Calculated properties

When Ag2PdY3 [#164] is calculated with PBEsol, the frequency of the lowest Γ-point optical mode (negative values denote imaginary frequencies) is 42.39 cm-1, the phonon resistivity ρ_ph perpendicular to c at T = 300 K is 20.16 micro-ohm cm, the phonon-induced electrical resistivity in the c direction at 300 K is 23.04 micro-ohm cm, the dimensionless electron–phonon coupling λ_el-ph is 0.383 and the electron mean free path (EMFP) at 300 K is 6.401 nm.
When PdLaSb [#216] is calculated with PBEsol, the elastic constant C44 is 30.31 GPa, the Poisson's ratio ν_H in the Hill approximation is 0.316, the longitudinal acoustic velocity (polycrystalline average) is 4.151 km/s, the transverse sound velocity v_t of the polycrystalline aggregate is 2.154 km/s and the elastic-constant Debye temperature T_D is 243.6 K.
When AlZn2Cu [#119] is calculated with rVV10, the volume is 14.5 Å³ per atom.
We ran rVV10 on Ti3Te4S2 [#1] and found that its density ρ is 5.138 g/cc, its average nearest-neighbour interatomic distance is 2.599 Å, its lattice constant a is 6.301 Å, its b lattice parameter is 6.319 Å, its c is 6.845 Å and its mean Te–neighbor distance (3 nearest neighbors) is 2.836 Å.